Calculated properties

AgIn3Sn2S8 (R3m); DFT (r2SCAN); imaginary dielectric function ε2 (interband only) at 0.5 eV 0.00; imaginary dielectric function ε2 (interband only) at 0.75 eV 0.08; imaginary dielectric function ε2 (interband only) at 1 eV 6.1; imaginary dielectric function ε2 (interband only) at 1.25 eV 6.5; imaginary dielectric function ε2 (interband only) at 1.5 eV 1.3; imaginary dielectric function ε2 (interband only) at 2 eV 2.6
Mg5Rh6Si (Cmmm); DFT (r2SCAN); bulk modulus B0 142 GPa